{"formula": "amorphous In-Ga-Zn oxide (In:Ga:Zn = 3:2:1)", "case": "O atom (of a hydroxyl; neighbours In at 2.26 Å (which has 6 O), In at 2.28 Å (7 O), In at 2.39 Å (6 O), In at 2.54 Å (6 O); H at 0.981 Å; 0.98 Å from the defect) at interstitial H (charge +1; as a hydroxyl; nearest metals In at 2.6 Å, In at 2.7 Å, In at 2.7 Å, Ga at 2.8 Å and In at 3.0 Å)", "xc": "HSE06 ΔSCF on r2SCAN geometries", "remark": "a learned potential made the glass; without the cell's charged background, about 0.2 eV higher per unit of positive charge", "ΔEB(O 1s) with respect to the pristine-film O average [eV]": 1.20}
{"formula": "bare Ta(110)", "case": "ordered monolayer of the alkyne C6H10 (R-C≡CH → RCC* + ½ H2, R = butyl), 3.72 molecules per nm², 2 per cell", "xc": "optB88-vdW on rev-vdW-DF2 geometries", "remark": "not checked against measurements", "reaction energy per molecule relative to the uncoated surface and gas-phase molecules (negative = favorable) [eV]": -4.15}
{"formula": "adsorbate-free Ge(100) with tilted dimers in a p(2×2) arrangement", "case": "band of the skeletal bend at N bonded to two C, Ge and Hf (mixed with the skeletal bend at Ge bonded to three Ge and N; skeletal bend at CH2 bonded to C and N; the 3rd highest in wavenumber of 3 such; one mode per cell) at the reacting site after the step Hf(NEtMe)4 → Hf(NEtMe)3* + NEtMe*, simulation cell of 1.3 nm²", "xc": "rev-vdW-DF2", "remark": "the product may have lower forms", "harmonic wavenumber [1/cm]": 381}
{"formula": "(CH3)2NNH2* → CH3N(CH2)NH2* + H* on Ru(0001) already carrying 11.8 × 10¹⁴ F adatoms/cm²", "case": "A = 1.02 nm²", "xc": "optB88-vdW//rev-vdW-DF2", "remark": "the same calculation in rev-vdW-DF2 missed its lab check on clean surfaces' barriers; the barrier may be too high, as the path starts above the reactants' lowest state", "Ea from the adsorbed reactant [eV]": 1.03, "ΔEa,app (covered − clean), with gas-phase reference states [eV]": -0.14}
{"formula": "amorphous form of Ga2O3", "case": "Ga atom (bonded to 4 O; 3.96 Å from the defect) at an O vacancy (charge 0; the missing O was bonded to 3 Ga; nearest metals Ga at 1.6 Å, Ga at 1.6 Å, Ga at 2.7 Å, Ga at 3.1 Å and Ga at 3.6 Å)", "xc": "r2SCAN meta-GGA", "remark": "such values missed their lab check; a learned potential made the glass", "⁷¹Ga quadrupolar coupling constant C_Q [MHz]": -24.6, "asymmetry parameter η of the electric field gradient tensor": 0.76}
{"formula": "atomic H adsorbed on Ni-terminated δ-Ni2Si(100) (axes b < a < c) precovered with 5.7 Cl per nm²", "case": "1.05 nm² cell", "xc": "rev-vdW-DF2", "shortest adsorbate-to-substrate H–Ni bond distance [Å]": 1.64}
{"formula": "(111) facet of MgO, hydroxylated to 13.1 bridging OH per nm²", "case": "Cl atom (in Cl3Ti; bonded to Ti; accepting an H bond from O; Cl-Ti 2.46 Å) of the adsorbed product of the step O-H* + TiCl4 → O-TiCl3* + HCl, coverage 1.09 × 10¹⁴ cm⁻²", "xc": "r2SCAN+rVV10", "remark": "the product may have lower forms", "H···acceptor distance of the hydrogen bond accepted from O [Å]": 2.26, "height z (z = 0 at the top heavy atom of the adsorbate-free surface) [Å]": 2.6}
{"formula": "amorphous indium-gallium oxide (1:5 In:Ga)", "case": "In atom (bonded to 4 O; to 5 O without the defect; 3.83 Å from the defect) at an O vacancy holding one H (charge +1; as H on metal; the missing O was bonded to 3 Ga; nearest metals Ga at 1.9 Å, Ga at 2.1 Å, Ga at 2.4 Å, Ga at 3.4 Å and Ga at 3.6 Å)", "xc": "HSE06 on r2SCAN geometries", "remark": "such values missed their lab check, which had only other elements; a learned potential made the glass; includes a lasting rearrangement of the glass; the sign means little, as η is near 1", "¹¹⁵In quadrupole coupling C_Q (eQV_zz/h) [MHz]": -352}
{"formula": "amorphous In-Zn oxide (In:Zn = 1:3)", "case": "Zn atom (bonded to 5 O at 2.02 to 2.10 Å), defect-free, quenched sample 7", "xc": "r2SCAN meta-GGA", "remark": "such values missed their lab check; a learned potential made the glass", "⁶⁷Zn NQCC (C_Q) [MHz]": 17.3, "asymmetry parameter η of the electric field gradient tensor": 0.46}
{"formula": "monoclinic HfO2", "sg": "P2_1/c", "case": "pair made of a Lu dopant on a Hf site and a Nb dopant on a Hf site, charge -1, spin 1/2, about C1 symmetry, nucleus: Nb with 7 O at 2.00 to 2.27 Å, part of the defect and with the most spin", "xc": "DD-PBE0 on HSE06 geometries", "remark": "transition-metal guests' couplings missed their lab check; the orbital term is left out, and may be large", "axial part (A∥ − A_iso)/2 of the niobium-93 hyperfine tensor [MHz]": 94.2}
{"formula": "SiF* + * → F* + Si* on Rh(100), with * a surface site", "xc": "optB88-vdW//rev-vdW-DF2", "remark": "the same calculation in rev-vdW-DF2 missed its lab check", "Ea from the adsorbed reactant [eV]": 2.09}
{"formula": "gas-phase ligand metathesis Hf(N(CH3)2)4 + Al(CH3)3 → Hf(N(CH3)2)3(CH3) + Al(N(CH3)2)(CH3)2", "xc": "ωB97X-D3(BJ)", "ΔS of reaction at 1 bar and 298 K [J/(mol K)]": -6.9, "ZPE correction to ΔH_rxn [kJ/mol]": 4.2}
{"formula": "alpha-quartz O2Si", "case": "pair made of a Ga dopant on a Si site and a S dopant on an O site, charge 0, spin 1/2, about C1 symmetry, nucleus: Si with 3 O at 1.59 to 1.60 Å and 1 S at 2.12 Å, 2.12 Å from the atom with the most spin", "xc": "HSE06 hybrid DFT", "remark": "the isotropic part lacks core polarization", "isotropic hyperfine interaction with the ²⁹Si nucleus [MHz]": 24.9, "²⁹Si anisotropic HFCC A_aniso (A∥ = A_iso + 2A_aniso) [MHz]": 0.54}
{"formula": "splitting of Al(CH3)2Cl* into Al(CH3)Cl* and CH3* on the aluminum-terminated (110) face of Al3Ti already carrying 8.6 adsorbed bromine atoms per square nanometer", "case": "A = 1.4 nm²", "xc": "RPBE//rev-vdW-DF2", "remark": "the surface itself rearranges; the layer rearranges into a lower form than its reference; the layer has a lower arrangement that the search missed; counts from the reactant's rearranged layer; the top may be too high, as its layer is in a higher form than the reactant's; may include a further rebuilding of the surface; a lower path, on which other bonds change too, may exist; only an estimate, as no saddle converged; the reactant is unbound in this method, so this means little", "Ea from the adsorbed reactant [eV]": 5.29}
{"formula": "W monomer on Cu(111) with a quarter of the first-layer atoms replaced by Al", "xc": "transition-state theory on RPBE with r2SCAN+rVV10's prefactor", "remark": "not checked against measurements; functionals disagree on its spin; the added element's arrangement is assumed; the prefactor is assumed, and may be tenfold off", "rate constant kex(25 °C) per path for exchange with a surface atom [s⁻¹]": 160, "rate constant kex(100 °C) per path for exchange with a surface atom [s⁻¹]": 16000, "rate constant kex(250 °C) per path for exchange with a surface atom [s⁻¹]": 2.9e+06, "rate constant kex(400 °C) per path for exchange with a surface atom [s⁻¹]": 5.2e+07}
{"formula": "Si0.5Ge0.5(100)-p(2×2) (clean, asymmetric-dimer model)", "case": "O atom (in O3Ru; bonded to Ru, and to Si of the surface) of reacted RuO4 (split into ORu (on Ge and Si), 2 × O (on Ge and Si) and O (on Si)), coverage 0.82 × 10¹⁴ cm⁻²", "xc": "PBEsol ΔSCF on r2SCAN+rVV10 geometries", "remark": "its lab check passed, but had no case like this; one random arrangement of the alloy; other products may be lower", "EB(O 1s) (adsorbate-free surface E_vac = 0, calibrated to one experimental line) [eV]": 534.35}
{"formula": "Al3Ni2", "sg": "P-3m1", "case": "Au diffusion via vacancies, substituting for Al, as a complex with a vacant Al site", "xc": "r2SCAN meta-GGA", "QTAIM (Bader) net atomic charge of Au at the saddle point [e]": -1.07, "local magnetic moment on Au in the transition state [Bohr magnetons]": 0, "V_rel (saddle point) [Å^3]": 1.0, "shortest Au–Ni separation in the transition-state geometry [Å]": 2.47, "shortest Au–Al separation in the transition-state geometry [Å]": 2.66}
{"formula": "amorphous 10:1:1 indium-gallium-zinc oxide", "case": "In atom (bonded to 6 O at 2.12 to 2.19 Å), sample 6, generated by quenching, no defect introduced", "xc": "r2SCAN meta-GGA", "remark": "such values missed their lab check, which had only other elements; a learned potential made the glass", "¹¹⁵In quadrupole coupling C_Q (eQV_zz/h) [MHz]": 87, "asymmetry parameter η of the electric field gradient tensor": 0.48}
{"formula": "(0001)-oriented wurtzite Al0.67Sc0.33N between shorted (111)-oriented platinum electrodes", "case": "8 cation planes thick, ordered alloy with zigzag chains of the rarer cation, fcc Pt strained to fit the film, abrupt single-domain model, with 1 N removed and 1 O added for each outermost cation at its top interface, polarized toward the top interface", "xc": "r2SCAN+rVV10", "remark": "not checked against measurements", "out-of-plane strain at the film center relative to bulk with the same in-plane lattice parameters [%]": -1.3, "average out-of-plane polar off-centering of cations relative to anions in the bulk [Å]": 0.50}
{"formula": "pre-reactive complex for the protonolysis reaction BBr3 + CH3SH → BBr2SCH3 + HBr in the gas phase", "case": "total electron spin 0", "xc": "ωB97X-D3(BJ)", "length of the B–Br bond that is cleaved in the reaction [Å]": 1.98, "B-Br MBO (bond broken on reaction)": 1.20, "length of the H–S bond that is cleaved in the reaction [Å]": 1.35, "H-S MBO (bond broken on reaction)": 0.93, "B–S distance (bond formed in the reaction) [Å]": 1.97, "MBO of the B–S bond that forms in the reaction": 0.83}
{"formula": "Si0.75Ge0.25(001)/SiO2 heterostructure with the Si0.75Ge0.25 epitaxially strained to Si", "case": "O atom (bonded to 2 Si at 1.62 to 1.65 Å with an angle of 135°; 3.3 Å from the defect's centre; 1.1 Å into the amorphous SiO2 from the interface) at a Si vacancy (charge 0; 2.0 Å into the Si0.75Ge0.25 from the interface) in a stack", "xc": "PBEsol ΔSCF on HSE06 geometries", "remark": "atoms' shifts narrowly missed their lab check; one small model of the interface; the alloy is an ordered stand-in; atoms move off their sites", "EB − ⟨EB⟩ for O 1s (average taken inside the amorphous SiO2 without the defect) [eV]": -0.73, "initial-state term of the O 1s XPS chemical shift, measured from the mean peak position within the amorphous SiO2 layer of the model without the defect [eV]": -0.02, "final-state contribution to the O 1s core-level shift relative to the mean line inside defect-free amorphous SiO2 [eV]": -0.71}
{"formula": "N2OSi2", "sg": "Cmc2_1", "case": "pair made of an Al dopant on a Si site and a N antisite on the O site, charge 0, spin 1, about C1 symmetry, nucleus: O with 2 Si at 1.62 to 1.63 Å, 5.16 Å from the atom with the most spin", "xc": "HSE06 hybrid DFT", "¹⁷O Fermi contact term [MHz]": -1.23, "anisotropic ¹⁷O hyperfine coupling constant b (A∥ = a + 2b) [MHz]": -0.25, "quadrupolar coupling constant χ of oxygen-17 [MHz]": -5.29, "ηQ": 0.05, "Voronoi atomic spin population ρ [electrons]": 0.002, "l = 1 component of the spin population in the atom's PAW sphere [electrons]": 0.002}
{"formula": "clean (001) face of TiSi2 in the C54 structure", "case": "Ti atom (bonded to 4 F, and to 2 Si of the surface) of intact adsorbed TiF4, coverage 0.64 × 10¹⁴ cm⁻²", "xc": "r2SCAN+rVV10", "remark": "the thin slab distorts; the surface is metastable, as it has a lower form", "length of the shortest titanium–fluorine bond [Å]": 1.80, "longest Ti–F bond length [Å]": 2.02, "Ti–Si bond length to the surface [Å]": 2.64, "height z (z = 0 at the top heavy atom of the adsorbate-free surface) [Å]": 2.1}
{"formula": "decomposition of surface-bound SiF(CH3)3 to surface-bound Si(CH3)3 and fluorine adatom on Pt(111)", "xc": "harmonic transition-state theory on r2SCAN+rVV10//rev-vdW-DF2", "remark": "the same calculation in rev-vdW-DF2 missed its lab check on barriers", "decadic logarithm of the forward rate coefficient in s⁻¹ at 200 °C": -1.9, "decadic logarithm of the forward rate coefficient in s⁻¹ at 300 °C": 0.6, "decadic logarithm of the forward rate coefficient in s⁻¹ at 400 °C": 2.3, "log10 of the reverse rate coefficient in s⁻¹ per surface site at 300 °C, for unit coverages of the reacting species": 9.3, "log10 of the reactive sticking coefficient at 300 °C": -9.6}